DFT results

Formula, Space group, System, Functional, Remark, Conduction band minimum below the vacuum level [eV]
CsAgBr₂, -, "thin (100)-oriented layer, about 10 Å thick", HSE, -, 2.7
BaGaAl, "P4/nmm, #129", "(100) face, 4.4 Å film", SCAN+rVV10, -, 2.6
GaAlP₂, "P2₁/m, #11", "(001) face, 6.4 Å film", HISS, -, 2.9
KAs₂, "C2/m, #12", "(010) face, 10.9 Å film", HSE, -, 3.0
Cu₂FeAlO₄, "P3̄m1, #164", "(101̄0) face, 12.2 Å film", HSE, doubtful: this k-mesh is coarse for a metal, 4.3
plutonium triiodide (PuI₃), "Cmcm, #63", "2D sheet, 1 layer", r²SCAN+D3(BJ), -, 5.3
SrGaSiH, P3m1, "(11-20) surface, 8.3 Å film", HSE, -, 3.2
AsP, "P2/m, #10", "2D sheet, 2 layers", HSE06+D3(BJ), doubtful: this k-mesh is coarse for a metal, 4.1